First-principles data

Calculations on the (10-10) surface of Sc2GeSe [R-3m] (4.4 Å film) with BEEF-vdW yield a work function φ of 3.80 eV.
With HISS, we obtain for a Sb dopant on a Te site (SbTe) (site 1 of 4) in Mo2TiWTe8 [P-6m2] (1-in-24 replacement) a density of electronic states g(E) within roughly 0.4 eV on either side of the Fermi level of 0.191 states/eV per atom.